Within r2SCAN, TbMoO4F in P21/c is found to have a low-frequency dielectric constant of 9.8. CdI2-type MgI2 was studied in r2SCAN and r2SCAN+rVV10, where its low-frequency dielectric constant equals 7.1. Ag5VO4F2 in Amm2, orthorhombic was studied in r2SCAN, where its low-frequency dielectric constant equals 11.9. Y3O3Se in R-3, rhombohedral was studied in r2SCAN, where its low-frequency dielectric constant equals 14.9. Within r2SCAN, K4UO2(PO4)2 in P42/nmc, tetragonal is found to have a low-frequency dielectric constant of 7.8. Within r2SCAN and PBEsol, GdScS3 in Pnma, orthorhombic is found to have a low-frequency dielectric constant of 22.3. Within r2SCAN and r2SCAN+rVV10, Ba2ZnSb2 in Ibam, orthorhombic is found to have a low-frequency dielectric constant of 18.6. wurtz-stannite Cu2CdSiS4 was studied in r2SCAN, where its low-frequency dielectric constant equals 9.2. CaAgF6 in P-1, triclinic was studied in r2SCAN and HSE06, where its low-frequency dielectric constant equals 9.2. Within r2SCAN, Ca2Pt3O8 in R-3m, rhombohedral is found to have a low-frequency dielectric constant of 8.8. Within r2SCAN and r2SCAN+rVV10, Tl2(C2H2O4)(C2O4) in P21/c, monoclinic is found to have a low-frequency dielectric constant of 10.1. Within r2SCAN, LuAlO3 in Pnma, orthorhombic is found to have a low-frequency dielectric constant of 15.6. As measured, LuAlO3 (orthorhombic, Pnma) has a static permittivity of 12 (film, accumulation capacitance). CaAgSeF in P4/nmm, tetragonal was studied in r2SCAN, where its low-frequency dielectric constant equals 19.2. Within r2SCAN, YAgSnS4 in Imma is found to have a low-frequency dielectric constant of 14.1. Within r2SCAN and r2SCAN+rVV10, C7H3N2O6Rb in C2/c is found to have a low-frequency dielectric constant of 4.0. CoAsS in P213, cubic was studied in r2SCAN, where its low-frequency dielectric constant equals 22.9. Within r2SCAN, BiMg2InO6 in R3, rhombohedral is found to have a low-frequency dielectric constant of 11.8. Ba2Cu2Cd2S5 in C2/m was studied in r2SCAN, where its low-frequency dielectric constant equals 14.6. Mg2NiTa2O8 in C2/c was studied in r2SCAN+U and HSE06, where its low-frequency dielectric constant equals 13.4. Within r2SCAN, SrNbSbO6 in P-31c, trigonal is found to have a low-frequency dielectric constant of 14.3. AgBiF4 in P4/mmm was studied in r2SCAN, where its low-frequency dielectric constant equals 52.9. YTiSbO6 in P-31c, trigonal was studied in r2SCAN, where its low-frequency dielectric constant equals 20.3. BaPTe3 in P21/c, monoclinic was studied in r2SCAN and r2SCAN+rVV10, where its low-frequency dielectric constant equals 11.7. Within r2SCAN, Ag3PO4 in Pmn21, orthorhombic is found to have a low-frequency dielectric constant of 10.5. Within r2SCAN and r2SCAN+rVV10, PtN2S2 in C2/m, monoclinic is found to have a low-frequency dielectric constant of 7.2. SrBi2O4 in C2/m, monoclinic was studied in r2SCAN and r2SCAN+rVV10, where its low-frequency dielectric constant equals 15.1. Within r2SCAN and HSE06, Cu3ScO6 in Cmmm, orthorhombic is found to have a low-frequency dielectric constant of 17.8. Within r2SCAN and r2SCAN+rVV10, BaZnS2 in Pnma is found to have a low-frequency dielectric constant of 11.3. HgZnO2 in R-3m was studied in r2SCAN, where its low-frequency dielectric constant equals 11.1. Ca5Al2Si2N8 in Pbcn was studied in r2SCAN, where its low-frequency dielectric constant equals 16.2. CsIn3 in I-4m2, tetragonal was studied in r2SCAN, where its low-frequency dielectric constant equals 41.0. Within r2SCAN+U and HSE06, CaLaCrTaO6 in Pc, monoclinic is found to have a low-frequency dielectric constant of 22.4.